Compound, System, Theory, Remark, Vacuum level of the positively polarized surface relative to the negatively polarized surface [eV]
isolated slab with 4 metal-atom layers built from bulk ferroelectric Pca21 HfO2 in the (111) orientation, "polar axis along c, 4 H2O adsorbed on each surface and 1 H⁺ transferred from the positive to the negative surface per 45 Å² cell", LDA on r²SCAN+rVV10 geometries, not checked against measurements; some molecules are loosely bound and turn easily; sensitive to the arrangement of H, 0.88
isolated slab with 8 metal-atom layers built from bulk ferroelectric Pca21 Hf0.5Zr0.5O2 in the (100) orientation, "polar along c, Hf and Zr ordered in alternate layers, after adsorption of 2 H2O on each face of the 26 Å² cell", r²SCAN on r²SCAN+rVV10 geometries, not checked against measurements; sensitive to the arrangement of H, -0.43